Simulation summary

Crystal  Theory  Remark  Segregation energy from the same defect in bulk Al3Sc (negative if bound) [eV]
diffusion of the interstitial C along the Σ11 (113)[1-10] symmetric tilt grain boundary in L12 Al3Sc  GGA-PBEsol  not checked against measurements  -0.41